Eu2(AsO4)(CO3) (#2) / r2SCAN meta-GGA / occupation n_5d per Eu atom 0.9 / occupied Eu 5d band center relative to the Fermi level -5.42 eV / occupation n_4f per Eu atom 6.5 / occupied Eu 4f band center relative to the Fermi level -0.71 eV / occupation n_2p per C atom 1.4 / occupied C 2p band center relative to the Fermi level -7.65 eV
Zr3C2As (#194) / r2SCAN meta-GGA / average Bader charge of Zr 1.87 e / average Bader charge of C -2.11 e / average Bader charge of As -1.40 e